{"formula": "α-cristobalite SiO2(101) with a single-silanol surface concentration of 4.9 × 10¹⁴ cm⁻²", "case": "reaction O-SiH3* + Me2NNH2 → O-SiH2(NHNMe2)* + H2 (co-reactant's ligand exchange; following O-H* + SiH3(NiPr2) → O-SiH3* + HNiPr2; the grafted Si is bonded to one O of the surface), 1.63 nm² cell", "xc": "transition-state theory on rev-vdW-DF2//r²SCAN+rVV10", "remark": "r2SCAN+rVV10 missed its lab check on barriers", "log10 of the pseudo-first-order rate constant (s⁻¹) for reaction of a free site with the gas at 1 Torr and 100 °C": -7.4, "log10 of the pseudo-first-order rate constant (s⁻¹) for reaction of a free site with the gas at 1 Torr and 200 °C": -6.0, "log10 of the pseudo-first-order rate constant (s⁻¹) for reaction of a free site with the gas at 1 Torr and 300 °C": -5.1, "log10 of the pseudo-first-order rate constant (s⁻¹) for reaction of a free site with the gas at 1 Torr and 400 °C": -4.5, "log10(k/s⁻¹) from the adsorbed state at 100 °C": -6.3, "log10(k/s⁻¹) from the adsorbed state at 200 °C": -2.6}
{"formula": "amorphous ternary oxide containing indium and gallium in a mole ratio of 1 to 2", "case": "O atom (neighbours Ga at 1.88 Å (which has 4 O), Ga at 1.93 Å (4 O), In at 2.15 Å (5 O); 2.35 Å from the defect) at interstitial H (charge -1; as H on metal; nearest metals Ga at 1.6 Å, Ga at 1.8 Å, Ga at 2.9 Å, Ga at 3.1 Å and In at 3.2 Å)", "xc": "HSE06 ΔSCF on r²SCAN geometries", "remark": "not checked against measurements; a learned potential made the glass; usually not the lowest form at this charge; includes a lasting rearrangement of the glass; without the cell's charged background, about 0.2 eV higher per unit of positive charge", "O 1s XPS binding energy shift vs. the mean over O atoms in the defect-free film [eV]": -0.31}
{"formula": "amorphous indium gallium zinc oxide with an atomic ratio of In:Ga:Zn = 1:3:6", "case": "In atom (bonded to 5 O; 3.65 Å from the defect) at an O vacancy with one H 2.9 Å away (charge -1; as H on metal; the missing O was bonded to 1 Ga and 2 Zn; the metals nearest to the vacant site are Ga at 1.5 Å, Zn at 1.7 Å, Zn at 1.8 Å, Zn at 2.7 Å and Ga at 3.3 Å)", "xc": "LAK on r²SCAN geometries", "remark": "such values missed their lab check, which had only other elements; a learned potential made the glass; metals trap two of the electrons, and in HSE06 such forms are almost never as stable as charge +1; the sign means little, as η is near 1", "¹¹⁵In nuclear quadrupole coupling constant (C_Q) [MHz]": -128}
{"formula": "GeH2(OH)-SnH3 + H2O2 reaction in water (Ge–Sn bond oxidation, cluster model of GeSn)", "case": "3 further explicit waters, etchant at 1 mol/L, an alternative to the lowest path found, one-step oxidation", "xc": "LC-ωPBE-D3(BJ)/SMD//B3LYP-D4", "remark": "this method missed its lab check", "effective activation Gibbs energy at 25 °C (maximum rise above the lowest preceding minimum, reactants included) [kJ/mol]": 158.0}
{"formula": "reactant adduct in the vapor-phase ligand-exchange step TiH3Cl + SiH4 → TiH4 + SiH3Cl", "case": "singlet", "xc": "ωB97X-D3(BJ)", "H–Si Mayer BO (additional inter-reactant bond)": 0.30, "overall charge on the first reactant's atoms by Hirshfeld (stockholder) partitioning [e]": -0.15}
{"formula": "N-atom adlayer on NiAl(100) (Al-terminated)", "case": "10.6 N atoms/nm²", "xc": "RPBE on rescaled rev-vdW-DF2 geometries", "remark": "the same calculation in rev-vdW-DF2 missed its lab check on pure metals; the clean slab may be magnetic", "mean adsorption energy per N atom, N taken from gaseous NH3 minus 3/2 H2, negative if exothermic [eV]": -0.19}
{"formula": "the aqueous cleavage of the Si-Si bond of Si(SiH3)3-SiH3 (a cluster model of silicon) by OH⁻ with N(CH3)4⁺", "case": "3 further explicit waters, etchant at 1 mol/L, its parts already together, associative path", "xc": "PBE0-D3(BJ)/SMD//B3LYP-D4", "remark": "this method missed its lab check", "ΔG(separated reactants → reactant complex) at 25 °C [kJ/mol]": 28.1, "ΔG‡(TS1) vs. separated reactants (Si–O formation, 25 °C) [kJ/mol]": 53.9, "Gibbs free energy of the first intermediate (adduct) relative to the separated reactants at 25 °C [kJ/mol]": 44.3, "relative Gibbs energy of TS2 (Si-Si cleavage, 25 °C, separated reactants = 0) [kJ/mol]": 64.2, "G(INT2) − G(separated reactants) at 25 °C (bond broken, new group on the center) [kJ/mol]": 54.7, "relative Gibbs energy of the third transition state (hydrogen transfer, 25 °C, separated reactants = 0) [kJ/mol]": 52.4}
{"formula": "wurtzite GaN", "sg": "P63mc", "case": "Sc on Ga's site next to a vacancy of Ga, charge -1, spin 1, about Cs symmetry, nucleus: Ga with 4 N at 1.92 to 1.94 Å, 1.93 Å from the atom with the most spin, mean of 2 alike", "xc": "HSE06", "remark": "the isotropic part lacks core polarization", "⁶⁹Ga isotropic hyperfine coupling [MHz]": -48.4, "Ga-69 dipolar hyperfine constant A_dip (A∥ = A_iso + 2A_dip) [MHz]": 1.72}